B-Nb$_{2}$O$_{5}$, N$_\text{i}$ center by r2SCAN (remark: the spin is unsure; a lower state may be missing) → number of unpaired electrons in the +3 charge state 0.0, number of unpaired electrons in the +1 charge state 0.0, number of unpaired electrons in the 0 charge state 1, number of unpaired electrons in the -1 charge state 0.0, number of unpaired electrons in the -3 charge state 0.0
γ-InSe, Co$_\text{i}$ center by r2SCAN+rVV10 (remark: a lower state may be missing) → number of unpaired electrons in the +2 charge state 3, number of unpaired electrons in the +1 charge state 2, number of unpaired electrons in the 0 charge state 1, μ_Co in the PAW sphere at defect charge state q = +2 2.25 Bohr magnetons, μ_Co in the PAW sphere at defect charge state q = +1 1.85 Bohr magnetons, μ_Co in the PAW sphere at defect charge state q = 0 1.17 Bohr magnetons
antiferroelectric PbZrO$_{3}$, Co$_\text{Zr}$ center by r2SCAN → number of unpaired electrons in the +7 charge state 2, number of unpaired electrons in the -2 charge state 3, number of unpaired electrons in the -5 charge state 0.0, μ_Co in the PAW sphere at defect charge state q = +7 0.99 Bohr magnetons, μ_Co in the PAW sphere at defect charge state q = -2 2.68 Bohr magnetons
cubic ordered Mg$_{0.125}$Zn$_{0.875}$Se in No. 216, Sn$_\text{Se}$ center, ordered alloy, 16e site, CN = 4 (Zn), mean bond 2.47 Å by r2SCAN (remark: the spin is unsure) → number of unpaired electrons in the +4 charge state 0.0, number of unpaired electrons in the 0 charge state 2, number of unpaired electrons in the -1 charge state 1, number of unpaired electrons in the -2 charge state 0.0, μ_Sn in the PAW sphere at defect charge state q = 0 0.51 Bohr magnetons
cubic ordered Mg$_{0.75}$Cd$_{0.25}$Te in No. 215, Pd$_\text{i}$ center, chemically ordered alloy by r2SCAN+rVV10 (remark: the spin is unsure; a lower state may be missing) → number of unpaired electrons in the +1 charge state 1, number of unpaired electrons in the 0 charge state 0.0, μ_Pd in the PAW sphere at defect charge state q = +1 0.39 Bohr magnetons
rhombohedral Pb$_{2}$ZrTiO$_{6}$ in No. 160, Co$_\text{Zr}$ center by r2SCAN → number of unpaired electrons in the +3 charge state 0.0, number of unpaired electrons in the +1 charge state 2, number of unpaired electrons in the 0 charge state 1, number of unpaired electrons in the -2 charge state 3, number of unpaired electrons in the -3 charge state 2
zincblende ZnTe, Fe$_\text{i}$ center by r2SCAN+rVV10 (remark: a lower state may be missing) → number of unpaired electrons in the +2 charge state 4, number of unpaired electrons in the +1 charge state 3, μ_Fe in the PAW sphere at defect charge state q = +2 3.37 Bohr magnetons, μ_Fe in the PAW sphere at defect charge state q = +1 2.86 Bohr magnetons
cubic ordered AlSb$_{0.125}$As$_{0.875}$ in No. 216, Mg$_\text{Al}$ center, ordered alloy, 16e, local environment 3As+1Sb, average bond 2.49 Å by r2SCAN → number of unpaired electrons in the 0 charge state 1, number of unpaired electrons in the -1 charge state 0.0
YAl3N4 in Cm, Cd on Al's site, an ordered alloy, on the 2a site with 4 N neighbours at a mean 1.96 Å by r2SCAN → number of unpaired electrons in the 0 charge state 1, number of unpaired electrons in the -1 charge state 0.0
tetragonal ordered Mg$_{0.5}$Zn$_{0.5}$Se in No. 115, Rh$_\text{Mg}$ center, chemically ordered alloy by r2SCAN+rVV10 (remark: the spin is unsure) → number of unpaired electrons in the +2 charge state 1, number of unpaired electrons in the +1 charge state 2, number of unpaired electrons in the 0 charge state 3, number of unpaired electrons in the -1 charge state 2, μ_Rh in the PAW sphere at defect charge state q = +2 0.60 Bohr magnetons, μ_Rh in the PAW sphere at defect charge state q = +1 1.22 Bohr magnetons
rutile MgF$_{2}$ in No. 136, C$_\text{Mg}$ center by r2SCAN (remark: the spin is unsure) → number of unpaired electrons in the +2 charge state 0.0, number of unpaired electrons in the +1 charge state 1, number of unpaired electrons in the 0 charge state 0.0, number of unpaired electrons in the -1 charge state 1, number of unpaired electrons in the -2 charge state 2, μ_C in the PAW sphere at defect charge state q = +1 0.52 Bohr magnetons
Si2CN4 in Aea2, S on N's site, on the 8b site with 1 C neighbours at a mean 1.21 Å by r2SCAN → number of unpaired electrons in the -2 charge state 1, μ_S in the PAW sphere at defect charge state q = -2 0.00 Bohr magnetons
GaAl3P4 in P-43m, Hf on Ga's site, an ordered alloy by r2SCAN → number of unpaired electrons in the +1 charge state 0.0, number of unpaired electrons in the 0 charge state 1
orthorhombic ordered Mg$_{0.5}$Zn$_{0.5}$O in No. 26, Ba$_\text{Zn}$ center, chemically ordered alloy by r2SCAN → number of unpaired electrons in the +1 charge state 1, number of unpaired electrons in the 0 charge state 0.0
stibnite Sb$_{2}$S$_{3}$ in No. 62, N$_\text{i}$ center by r2SCAN+rVV10 (remark: the spin is unsure; a lower state may be missing) → number of unpaired electrons in the +5 charge state 0.0, number of unpaired electrons in the +4 charge state 1, number of unpaired electrons in the +3 charge state 0.0, number of unpaired electrons in the 0 charge state 1, number of unpaired electrons in the -1 charge state 0.0, number of unpaired electrons in the -3 charge state 0.0
Aurivillius-phase SrBi2Ta2O9 in Cmc21, Cr on Bi's site by r2SCAN → number of unpaired electrons in the +3 charge state 0.0, number of unpaired electrons in the 0 charge state 3, number of unpaired electrons in the -1 charge state 4, μ_Cr in the PAW sphere at defect charge state q = 0 2.63 Bohr magnetons, μ_Cr in the PAW sphere at defect charge state q = -1 3.28 Bohr magnetons
cubic ordered Mg$_{0.25}$Zn$_{0.75}$Se in No. 215, W$_\text{Mg}$ center, chemically ordered alloy by r2SCAN (remark: the spin is unsure) → number of unpaired electrons in the +3 charge state 1, number of unpaired electrons in the +2 charge state 2, μ_W in the PAW sphere at defect charge state q = +3 0.83 Bohr magnetons, μ_W in the PAW sphere at defect charge state q = +2 1.60 Bohr magnetons
tetragonal ZrSiO$_{4}$ in No. 141, Se$_\text{O}$ center by r2SCAN → number of unpaired electrons in the +6 charge state 0.0, number of unpaired electrons in the +5 charge state 1, number of unpaired electrons in the +4 charge state 0.0, number of unpaired electrons in the +3 charge state 1, number of unpaired electrons in the +1 charge state 1, number of unpaired electrons in the 0 charge state 0.0
C-type Sc$_{2}$O$_{3}$, N$_\text{i}$ center by r2SCAN (remark: the spin is unsure; a lower state may be missing) → number of unpaired electrons in the +3 charge state 0.0, number of unpaired electrons in the +2 charge state 1, number of unpaired electrons in the 0 charge state 1, number of unpaired electrons in the -1 charge state 0.0, μ_N in the PAW sphere at defect charge state q = +2 0.46 Bohr magnetons, μ_N in the PAW sphere at defect charge state q = 0 0.39 Bohr magnetons
triclinic ordered GeSe$_{0.75}$S$_{0.25}$ in No. 2, Ti$_\text{i}$ center, chemically ordered alloy by r2SCAN+rVV10 (remark: the spin is unsure; a lower state may be missing) → number of unpaired electrons in the +4 charge state 0.0, number of unpaired electrons in the +3 charge state 1, number of unpaired electrons in the +2 charge state 2, number of unpaired electrons in the 0 charge state 2, number of unpaired electrons in the -1 charge state 1, number of unpaired electrons in the -2 charge state 2
luzonite Ga$_{0.75}$Al$_{0.25}$As, Pb$_\text{Al}$ center, chemically ordered alloy by r2SCAN → number of unpaired electrons in the +1 charge state 0.0, number of unpaired electrons in the 0 charge state 1, μ_Pb in the PAW sphere at defect charge state q = 0 0.10 Bohr magnetons
cubic ordered In$_{0.25}$Al$_{0.75}$P in No. 215, Mn$_\text{i}$ center, chemically ordered alloy by r2SCAN (remark: a lower state may be missing) → number of unpaired electrons in the +2 charge state 5, number of unpaired electrons in the +1 charge state 4, number of unpaired electrons in the 0 charge state 3, μ_Mn in the PAW sphere at defect charge state q = +2 3.93 Bohr magnetons, μ_Mn in the PAW sphere at defect charge state q = +1 3.61 Bohr magnetons, μ_Mn in the PAW sphere at defect charge state q = 0 3.09 Bohr magnetons
tetragonal ordered In$_{0.5}$Al$_{0.5}$P in No. 115, Fe$_\text{Al}$ center by r2SCAN → number of unpaired electrons in the 0 charge state 5, number of unpaired electrons in the -1 charge state 4, number of unpaired electrons in the -2 charge state 3, μ_Fe in the PAW sphere at defect charge state q = 0 3.59 Bohr magnetons, μ_Fe in the PAW sphere at defect charge state q = -1 3.24 Bohr magnetons, μ_Fe in the PAW sphere at defect charge state q = -2 2.63 Bohr magnetons
alpha-quartz GeO$_{2}$, Li$_\text{Ge}$ center by r2SCAN → number of unpaired electrons in the -3 charge state 0.0, μ_Li in the PAW sphere at defect charge state q = +2 0.00 Bohr magnetons, μ_Li in the PAW sphere at defect charge state q = 0 0.00 Bohr magnetons, μ_Li in the PAW sphere at defect charge state q = -2 -0.01 Bohr magnetons